MS0 gives a neutral bismuth-on-tellurium antisite defect in orthorhombic In₅Bi₂Te (#42) (32-site supercell, all Δμ = 0 relative to the elemental phases) (remark: doubtful: it includes the strain energy of another functional's geometry) a formation energy of 0.4 eV.
PBEsol gives platinum substituting for palladium in monoclinic Ca₂Pd₂Cu (#12) (site fraction 1/12) (remark: doubtful: it relaxed to a cell whose proportions differ from the given one's by over 8%) a substitution energy of -0.5 eV.
PBEsol predicts that the (0001) surface of Ag7Cu2 (R-3) (13.6 Å film) has a density of states within about 0.2 eV of the Fermi level of 0.299 states/eV per atom.
HSE06+D3(BJ) gives chlorine substituting for oxygen (site 3 of 3) in monoclinic GeS₂O₈ (#12) (site fraction 1/24) a substitution energy of 2.9 eV.
PBEsol predicts that molybdenum substituting for chromium (next to 8 Al and 6 Cr) in orthorhombic CrAl (#62) (site fraction 1/16) (remark: doubtful) has a largest spin moment on one atom of 0.165 μB.
r2SCAN gives a hexagonal Mg₂IrAl₃(101̄0) slab (#194) (film 4.5 angstroms in thickness) a density of states within about 0.2 eV of the Fermi level of 0.549 states/eV per atom.
r2SCAN gives a neutral vacancy on the germanium sublattice (next to 1 Ge, 2 Si and 1 Sn) in monoclinic Si₅Ge₄Sn (#8) (30-site supercell, all Δμ = 0 relative to the elemental phases) a formation energy of 2.2 eV.
r2SCAN gives an orthorhombic SrLa₇(100) slab (#71) (film 5.5 angstroms in thickness) a surface energy of 0.8 J/m².
r2SCAN gives an orthorhombic TaNbGe(001) slab (#62) (film 8.4 angstroms in thickness) a work function of 4.3 eV.
HSE06 gives a tetragonal Ag₄SiO₄(001) slab (#86) (film 9.3 angstroms in thickness) an electron affinity of 5.4 eV.
r2SCAN predicts that manganese substituting for vanadium in tetragonal V₄Al₅ (#139) (site fraction 1/12) (remark: doubtful) has a largest spin moment on one atom of 3.458 μB.
HSE06 predicts that an orthorhombic In₂PAs(110) slab (#29) (film 10.3 angstroms in thickness) has a theoretical band gap of 0.7 eV.
PET-OMat-S (machine-learned potential) gives an orthorhombic LaCoAl(100) slab (#57) (film 11.1 angstroms in thickness) a surface energy of 0.5 J/m².
HSE06 predicts that a tetragonal Ca₂Au₂Zn(100) slab (#127) (film 11.0 angstroms in thickness) has a theoretical band gap of 0.0 eV.
r2SCAN predicts that trigonal Cd₅Zn₃S₈ (#156) has a theoretical widest gap near the Fermi level of 1.684 eV and a theoretical gap between filled and empty levels of 1.684 eV.
r2SCAN+rVV10 gives Bi substituting for Se (site 1 of 2) in Mo2VSe2Te4 (P3m1) (1 in 8) a lattice constant a of 3.518 Å, a lattice constant c of 20.98 Å, a mean distance from the doped site to its 3 nearest neighbours of 2.892 Å and a change in volume per atom of 1.211 %.